Calculated properties

SevenNet-l3i5 (machine-learned potential) run on TaW3S8 (#44), neutral V_W (site 2 of 2), pure-element reservoirs, 24-atom supercell (remark: doubtful: it includes the strain energy of another functional's geometry) finished: formation energy E_f = 4.40 eV